DFT results

compound & system & method & remark & thermochemical reaction threshold ΔE(0 K) [eV] \\
\hline
dissociative electron ionisation of an isolated PH$_{2}$(NCO) molecule giving neutral PH(NCO), H⁺ and 2 outgoing electrons & - & ωB97M-V//ωB97X-D3(BJ) & not checked against measurements & 16.69 \\
gas-phase dissociative electron attachment e⁻ + Nb(OEt)2 → Nb(OEt)⁻ + OEt & - & ωB97M-V//ωB97X-D3(BJ) & not checked against measurements; a structure keeps a stray imaginary mode & 4.37 \\
gas-phase dissociative electron attachment e⁻ + Te(OH)(OiPr) → Te(OiPr) + OH⁻ & - & ωB97M-V//ωB97X-D3(BJ) & not checked against measurements & 1.12 \\
dissociative electron ionisation of an isolated TiHF molecule giving neutral TiH, F⁺ and 2 outgoing electrons & - & B2GP-PLYP-D3(BJ)//ωB97X-D3(BJ) & not checked against measurements & 23.73 \\
dissociative attachment of a free electron to CClI (gas phase, products CI⁻ and Cl) & - & B2GP-PLYP-D3(BJ)//ωB97X-D3(BJ) & not checked against measurements & 1.61 \\
dissociative attachment of a free electron to RuH$_{2}$(CO)$_{3}$ (gas phase, products RuH(CO)$_{3}$⁻ and H) & - & B2GP-PLYP-D3(BJ)//ωB97X-D3(BJ) & not checked against measurements & 0.28 \\
reaction Fe(C$_{2}$H$_{4}$)(CO)$_{4}$(g) + e⁻ → Fe(CO)$_{4}$⁻(g) + C$_{2}$H$_{4}$⁺(g) + e⁻ & - & ωB97M-V//ωB97X-D3(BJ) & not checked against measurements; the double hybrid and the other functionals disagree & 9.42 \\
gas-phase dissociative ionization e⁻ + GeMe3(SMe) → GeMe2(SMe)⁺ + CH3 + 2 e⁻ & - & ωB97M-V//ωB97X-D3(BJ) & not checked against measurements & 9.48 \\
electron-induced heterolytic cleavage HNO → NH⁺ + O⁻ in the gas phase & - & CCSD(T)//ωB97X-D3(BJ) & not checked against measurements; a ground state's spin is unsure; spin-contaminated & 17.12 \\
gas-phase dissociative ionization e⁻ + GeMeCl2 → GeCl2⁺ + CH3 + 2 e⁻ & - & ωB97M-V//ωB97X-D3(BJ) & not checked against measurements & 11.34 \\
gas-phase dissociative electron attachment e⁻ + WCl5(NCMe) → WCl4(NCMe)⁻ + Cl & NCMe: acetonitrile & ωB97M-V//ωB97X-D3(BJ) & not checked against measurements & 0.54 \\
gas-phase dissociative ionization e⁻ + B(SiMe3)Cl2 → BCl2 + SiMe3⁺ + 2 e⁻ & - & CCSD(T)//ωB97X-D3(BJ) & not checked against measurements & 10.12 \\